Q: What does DFT-HSE06 give for CrScF6 (Fm-3m, #225)?
A: The calculated minimum direct band gap is 5.60 eV.